Computed values

Compound & Symmetry & Case & Functional & Remark & Computed E$_g$ [eV] \\
\hline
TiMnRhGe & F-43m & (110) surface, 10.5 Å film & HSE06 & doubtful & 0.0 \\